Simulation summary

TM run on Bi5SnS5 (space group C2/m, monoclinic) finished: density of states within about 0.4 eV of the Fermi energy = 0.400 states/eV per atom
DFT (r2SCAN) run on InGa6N7 (space group R3, rhombohedral) finished: average electron effective mass = 0.15 m_0